Computed values

We ran transition-state theory on optB88-vdW//r2SCAN+rVV10 on the reaction Hf(NMe2)4 → Hf(NMe2)3* + NMe2* (Hf(NMe2)4 = tetrakis(dimethylamido)hafnium) at a full inhibitor layer of butanethiol (bound by BuSH → C4H9S* + ½ H2; 5.9 per nm²) on clean copper (100) surface (1.01 nm² cell, gas at 10 Pa) (remark: not checked against measurements; a surface atom is drawn up, over an unknown barrier; from a constrained structure, not a true saddle; its electronic state is in doubt; the final products' energy is unknown; with estimated vibrations) and found that its log₁₀ of the net reaction rate per surface site (s⁻¹) at 150 °C, side reactions ignored is -38.8, its log₁₀ of the net reaction rate per surface site (s⁻¹) at 250 °C, side reactions ignored is -32.4 and its log₁₀ of the net reaction rate per surface site (s⁻¹) at 350 °C, side reactions ignored is -28.1.
We ran transition-state theory on optB88-vdW//r2SCAN+rVV10 on the reaction O-H* + MoCl5 → O-MoCl4* + HCl at a full inhibitor layer of trimethoxy(propyl)silane (bound by Si(nPr)(OMe)3 + H* → SiC5H13O2* + CH4O; 2.0 per nm²), less one molecule per cell, on amorphous WO₃ slab with a surface OH density of 4.1 per nm², modeling the native oxide on tungsten (1.46 nm² cell, gas at 10 Pa) (remark: not checked against measurements; from a constrained structure, not a true saddle; one patch of a glass that a learned potential made; with estimated vibrations) and found that its log₁₀ of the net reaction rate per surface site (s⁻¹) at 250 °C, side reactions ignored is 0.8, its log₁₀ of the net reaction rate per surface site (s⁻¹) at 400 °C, side reactions ignored is 0.6 and its log₁₀ of the net reaction rate per surface site (s⁻¹) at 550 °C, side reactions ignored is 0.5.
When the reaction O-[C3H9Si]* + SiH2I2 → O-SiH2I* + [C3H9Si]I at a full inhibitor layer of (dimethylamino)trimethylsilane (bound by SiMe3(NMe2) + H* → SiC3H9* + C2H7N; 2.8 per nm²) on amorphous SiO₂ film surface with an areal OH density of 4.1/nm² (1.45 nm² cell, gas at 10 Pa) is calculated with transition-state theory on optB88-vdW//r2SCAN+rVV10 (remark: not checked against measurements; one patch of a glass that a learned potential made; the slab has a lower form; with estimated vibrations), the log₁₀ of the net reaction rate per surface site (s⁻¹) at 250 °C, side reactions ignored is -17.6, the log₁₀ of the net reaction rate per surface site (s⁻¹) at 400 °C, side reactions ignored is -13.9 and the log₁₀ of the net reaction rate per surface site (s⁻¹) at 550 °C, side reactions ignored is -11.5.
We ran transition-state theory on HSE06-D3(BJ)//r2SCAN+rVV10 on the reaction Ru(tmm)(CO)3 → Ru(tmm)(CO)2* + CO (Ru(tmm)(CO)3 = tricarbonyl(trimethylenemethane)ruthenium) at a full inhibitor layer of aniline (bound by aniline → aniline*; 3.3 per nm²) on a-HfO₂ with 6.7 F/nm² (1.19 nm² cell, gas at 10 Pa) (remark: not checked against measurements; from a constrained structure, not a true saddle; one patch of a glass that a learned potential made; the slab has a lower form; with estimated vibrations) and found that its log₁₀ of the net reaction rate per surface site (s⁻¹) at 150 °C, side reactions ignored is -25.3, its log₁₀ of the net reaction rate per surface site (s⁻¹) at 250 °C, side reactions ignored is -20.7 and its log₁₀ of the net reaction rate per surface site (s⁻¹) at 350 °C, side reactions ignored is -17.5.
We ran transition-state theory on HSE06-D3(BJ)//r2SCAN+rVV10 on the reaction O-[C4H12NSi]* + MoO2Cl2 → O-MoO2Cl* + [C4H12NSi]Cl at a full inhibitor layer of bis(dimethylamino)dimethylsilane (bound by SiMe2(NMe2)2 + H* → SiC4H12N* + C2H7N; 2.0 per nm²), less one molecule per cell, on a-MoO₃ surface (4.1 OH nm⁻²) representing the native oxide of molybdenum (1.46 nm² cell, gas at 10 Pa) (remark: not checked against measurements; one patch of a glass that a learned potential made; with estimated vibrations) and found that its log₁₀ of the net reaction rate per surface site (s⁻¹) at 250 °C, side reactions ignored is -8.4, its log₁₀ of the net reaction rate per surface site (s⁻¹) at 400 °C, side reactions ignored is -6.6 and its log₁₀ of the net reaction rate per surface site (s⁻¹) at 550 °C, side reactions ignored is -5.5.
We ran transition-state theory on ωB97M-V//r2SCAN+rVV10 on the reaction O-H* + Hf(NEtMe)4 → O-Hf(NEtMe)3* + HNEtMe (Hf(NEtMe)4 = tetrakis(ethylmethylamido)hafnium) on 4H-SiC(0001), with one OH on each top Si atom (1.80 nm² cell, gas at 10 Pa) (remark: r2SCAN+rVV10 missed its lab check on sticking probabilities; on the hexagonally stacked one of this polytype's two terraces) and found that its log₁₀ of the net reaction rate per surface site (s⁻¹) at 150 °C, side reactions ignored is 3.6, its log₁₀ of the net reaction rate per surface site (s⁻¹) at 250 °C, side reactions ignored is 2.4, its log₁₀ of the net reaction rate per surface site (s⁻¹) at 350 °C, side reactions ignored is 1.5 and its log₁₀ of the net reaction rate per surface site (s⁻¹) at 450 °C, side reactions ignored is 0.9.
When the reaction [C4H9S]* + AlCl3 → Cl* + [C4H9S]AlCl2* at a full inhibitor layer of butanethiol (bound by BuSH → C4H9S* + ½ H2; 6.1 per nm²) on clean tungsten (110) surface (1.48 nm² cell, gas at 10 Pa) is calculated with transition-state theory on rev-vdW-DF2//r2SCAN+rVV10 (remark: not checked against measurements; from a constrained structure, not a true saddle; other bonds change too; the top may be a constrained point on the way into the layer; with estimated vibrations), the log₁₀ of the net reaction rate per surface site (s⁻¹) at 150 °C, side reactions ignored is -31.5, the log₁₀ of the net reaction rate per surface site (s⁻¹) at 250 °C, side reactions ignored is -25.3 and the log₁₀ of the net reaction rate per surface site (s⁻¹) at 350 °C, side reactions ignored is -21.1.
We ran transition-state theory on r2SCAN+rVV10 on the reaction Mo(CO)6 → Mo(CO)5* + CO* at a full inhibitor layer of 1-hexyne (bound by BuCCH → C6H9* + ½ H2; 5.6 per nm²) on bare TiN(100) (1.78 nm² cell, gas at 10 Pa) (remark: not checked against measurements; from a constrained structure, not a true saddle; its electronic state is in doubt; the final products' energy is unknown; the inhibitors move aside, over an unknown barrier; with estimated vibrations) and found that its log₁₀ of the net reaction rate per surface site (s⁻¹) at 150 °C, side reactions ignored is -45.0, its log₁₀ of the net reaction rate per surface site (s⁻¹) at 250 °C, side reactions ignored is -36.8 and its log₁₀ of the net reaction rate per surface site (s⁻¹) at 350 °C, side reactions ignored is -31.2.
We ran transition-state theory on r2SCAN+rVV10 on the reaction O-H* + MoCl5 → O-MoCl4* + HCl at a full inhibitor layer of pinacolborane (bound by HBpin + H* → BC6H12O2* + H2; 2.7 per nm²), less one molecule per cell, on amorphous Al₂O₃ film surface with an areal OH density of 7.2/nm² (1.11 nm² cell, gas at 10 Pa) (remark: not checked against measurements; one patch of a glass that a learned potential made; the slab has a lower form; with estimated vibrations) and found that its log₁₀ of the net reaction rate per surface site (s⁻¹) at 250 °C, side reactions ignored is 0.7, its log₁₀ of the net reaction rate per surface site (s⁻¹) at 400 °C, side reactions ignored is 0.1 and its log₁₀ of the net reaction rate per surface site (s⁻¹) at 550 °C, side reactions ignored is -0.3.
We ran transition-state theory on r2SCAN+rVV10 on the reaction Ru(tmm)(CO)3 → C7H5O3Ru* + H* (by C-H scission; Ru(tmm)(CO)3 = tricarbonyl(trimethylenemethane)ruthenium) at a full inhibitor layer of butanal (bound by butanal → C4H7O* + ½ H2; 5.4 per nm²) on bare Pt(111) (1.67 nm² cell, gas at 10 Pa) (remark: not checked against measurements; a higher saddle may lie on the way; an unconfirmed saddle; assumes that the H is carried off; the inhibitors move aside, over an unknown barrier; the reference layer relaxed to a lower form; with estimated vibrations) and found that its log₁₀ of the net reaction rate per surface site (s⁻¹) at 150 °C, side reactions ignored is -33.0, its log₁₀ of the net reaction rate per surface site (s⁻¹) at 250 °C, side reactions ignored is -27.1 and its log₁₀ of the net reaction rate per surface site (s⁻¹) at 350 °C, side reactions ignored is -23.0.
We ran transition-state theory on rev-vdW-DF2//r2SCAN+rVV10 on the reaction Si-H* + Hf(NEtMe)4 → Si-NEtMe* + HfH(NEtMe)3 (Hf(NEtMe)4 = tetrakis(ethylmethylamido)hafnium) on Si₀.₅Ge₀.₅(100)-(2×1) with the dangling bond of each dimer atom saturated by one H (1.22 nm² cell, gas at 10 Pa) (remark: this method missed its lab check on sticking probabilities; a lower path may exist; crowded by its periodic images; one random arrangement of the alloy; with estimated vibrations) and found that its log₁₀ of the net reaction rate per surface site (s⁻¹) at 150 °C, side reactions ignored is -5.2, its log₁₀ of the net reaction rate per surface site (s⁻¹) at 250 °C, side reactions ignored is -4.7, its log₁₀ of the net reaction rate per surface site (s⁻¹) at 350 °C, side reactions ignored is -4.4 and its log₁₀ of the net reaction rate per surface site (s⁻¹) at 450 °C, side reactions ignored is -4.1.
We ran transition-state theory on ωB97M-V//r2SCAN+rVV10 on the reaction Ru(C5H5)Et(CO)2* + H2 → RuH(C5H5)(CO)2* + C2H6 on amorphous Si3N4 with 4.3 NH2 and 4.3 NH per nm², carrying the product of RuCpEt(CO)2 → RuC9H10O2* (with new covalent bonds) (1.16 nm² cell, gas at 10 Pa) (remark: not checked against measurements; a higher saddle may lie on the way; an approximate top, which may be no true saddle; its edge-sharing tetrahedra may be unusually reactive; one patch of a glass that a learned potential made; the adsorbed and transition states count from slightly different forms of the surface; the reference surface relaxed to a lower form; the slab has a lower form; with estimated vibrations) and found that its log₁₀ of the net reaction rate per surface site (s⁻¹) at 150 °C, side reactions ignored is -21.2, its log₁₀ of the net reaction rate per surface site (s⁻¹) at 250 °C, side reactions ignored is -16.7, its log₁₀ of the net reaction rate per surface site (s⁻¹) at 350 °C, side reactions ignored is -13.6 and its log₁₀ of the net reaction rate per surface site (s⁻¹) at 450 °C, side reactions ignored is -11.4.
We ran transition-state theory on rev-vdW-DF2//r2SCAN+rVV10 on the reaction Ru(EtCp)2 → C14H17Ru* + H* (by C-H scission; Ru(EtCp)2 = bis(ethylcyclopentadienyl)ruthenium) at a full inhibitor layer of butylphosphonic acid (bound by BuPO3H2 → PC4H10O3* + ½ H2; 5.4 per nm²) on clean cobalt (0001) surface (1.47 nm² cell, gas at 10 Pa) (remark: not checked against measurements; a structure isn't fully relaxed; a surface atom is drawn up, over an unknown barrier; from a constrained structure, not a true saddle; the final products' energy is unknown; the inhibitors move aside, over an unknown barrier; with estimated vibrations) and found that its log₁₀ of the net reaction rate per surface site (s⁻¹) at 150 °C, side reactions ignored is -65.6, its log₁₀ of the net reaction rate per surface site (s⁻¹) at 250 °C, side reactions ignored is -53.3 and its log₁₀ of the net reaction rate per surface site (s⁻¹) at 350 °C, side reactions ignored is -44.9.
We ran transition-state theory on rev-vdW-DF2//r2SCAN+rVV10 on the reaction Si-H* + RuCp2 → Si-Ru(C5H5)* + CpH (RuCp2 = bis(cyclopentadienyl)ruthenium) on Si(100)-2×1 fully covered by H–Si–Si–NH₂ dimers with the same orientation along the row (1.18 nm² cell, gas at 10 Pa) (remark: this method missed its lab check on sticking probabilities) and found that its log₁₀ of the net reaction rate per surface site (s⁻¹) at 150 °C, side reactions ignored is -18.0, its log₁₀ of the net reaction rate per surface site (s⁻¹) at 250 °C, side reactions ignored is -14.4, its log₁₀ of the net reaction rate per surface site (s⁻¹) at 350 °C, side reactions ignored is -11.9 and its log₁₀ of the net reaction rate per surface site (s⁻¹) at 450 °C, side reactions ignored is -10.1.
We ran transition-state theory on r2SCAN+rVV10 on the reaction Ru(EtCp)2 → C14H17Ru* + H* (by C-H scission; Ru(EtCp)2 = bis(ethylcyclopentadienyl)ruthenium) at a full inhibitor layer of CF3C2H4SH (bound by CF3C2H4SH → C3H4SF3* + ½ H2; 5.7 per nm²) on clean ruthenium (0001) surface (1.57 nm² cell, gas at 10 Pa) (remark: not checked against measurements; from a constrained structure, not a true saddle; the final products' energy is unknown; with estimated vibrations) and found that its log₁₀ of the net reaction rate per surface site (s⁻¹) at 150 °C, side reactions ignored is -74.1, its log₁₀ of the net reaction rate per surface site (s⁻¹) at 250 °C, side reactions ignored is -60.2 and its log₁₀ of the net reaction rate per surface site (s⁻¹) at 350 °C, side reactions ignored is -50.8.
When the reaction MoO(OH)(acac)2* + H2 → MoHO(OH)(acac)* + Hacac on AlN(0001), with NH2 on three in four of the top Al atoms and NH3 on the rest, carrying the product of N-H* + MoO2(acac)2 → N-MoO(OH)(acac)2* (1.00 nm² cell, gas at 10 Pa) is calculated with transition-state theory on HSE06-D3(BJ)//r2SCAN+rVV10 (remark: not checked against measurements; an unconfirmed saddle; the adsorbed and transition states count from slightly different forms of the surface; the polar slab has an unscreened field; the precursor's own reaction is doubtful; the saddle covers only part of the step; with estimated vibrations), the log₁₀ of the net reaction rate per surface site (s⁻¹) at 150 °C, side reactions ignored is -6.8, the log₁₀ of the net reaction rate per surface site (s⁻¹) at 250 °C, side reactions ignored is -4.8, the log₁₀ of the net reaction rate per surface site (s⁻¹) at 350 °C, side reactions ignored is -3.4 and the log₁₀ of the net reaction rate per surface site (s⁻¹) at 450 °C, side reactions ignored is -2.3.
We ran transition-state theory on rev-vdW-DF2//r2SCAN+rVV10 on the reaction N-H* + Ru(PhEt)(Et-chd) → N-Ru(Et-chd)(PhEt·H)* (Ru(PhEt)(Et-chd) = (1-ethyl-1,4-cyclohexadiene)(ethylbenzene)ruthenium) on amorphous Si2N2O with 1.7 NH2, 3.4 OH and 3.4 NH per nm² (1.18 nm² cell, gas at 10 Pa) (remark: this method missed its lab check on sticking probabilities; a lower path may exist; crowded by its periodic images; its edge-sharing tetrahedra may be unusually reactive; one patch of a glass that a learned potential made; the product can fall back, so it assumes a further step that takes 1 s; the slab has a lower form; with estimated vibrations) and found that its log₁₀ of the net reaction rate per surface site (s⁻¹) at 150 °C, side reactions ignored is -23.5, its log₁₀ of the net reaction rate per surface site (s⁻¹) at 250 °C, side reactions ignored is -22.1, its log₁₀ of the net reaction rate per surface site (s⁻¹) at 350 °C, side reactions ignored is -21.2 and its log₁₀ of the net reaction rate per surface site (s⁻¹) at 450 °C, side reactions ignored is -20.5.
When the reaction O-H* + Ru(tmm)(CO)3 → O-Ru(CO)3(tmm·H)* (Ru(tmm)(CO)3 = tricarbonyl(trimethylenemethane)ruthenium) at a full inhibitor layer of aniline (bound by aniline + OH* → C6H6N* + H2O; 4.3 per nm²), less one molecule per cell, on amorphous InGaZnO₄ film surface with an areal OH density of 6.9/nm² (1.16 nm² cell, gas at 10 Pa) is calculated with transition-state theory on r2SCAN+rVV10 (remark: not checked against measurements; one patch of a glass that a learned potential made; other bonds change too; the product can fall back, so it assumes a further step that takes 1 s; the slab has a lower form; with estimated vibrations), the log₁₀ of the net reaction rate per surface site (s⁻¹) at 150 °C, side reactions ignored is -18.4, the log₁₀ of the net reaction rate per surface site (s⁻¹) at 250 °C, side reactions ignored is -17.3 and the log₁₀ of the net reaction rate per surface site (s⁻¹) at 350 °C, side reactions ignored is -16.7.
When the reaction Zr(NMe2)4 → Zr(NMe2)3* + NMe2* (Zr(NMe2)4 = tetrakis(dimethylamido)zirconium) at a full inhibitor layer of aniline (bound by aniline + OH* → C6H6N* + H2O; 2.3 per nm²), less one molecule per cell, on monoclinic ZrO₂(1̄11), hydroxylated (4.5 bridging OH per nm²) (1.33 nm² cell, gas at 10 Pa) is calculated with transition-state theory on r2SCAN+rVV10 (remark: not checked against measurements; other bonds change too; the product can fall back, so it assumes a further step that takes 1 s; with estimated vibrations), the log₁₀ of the net reaction rate per surface site (s⁻¹) at 150 °C, side reactions ignored is 4.0, the log₁₀ of the net reaction rate per surface site (s⁻¹) at 250 °C, side reactions ignored is 2.4 and the log₁₀ of the net reaction rate per surface site (s⁻¹) at 350 °C, side reactions ignored is -1.4.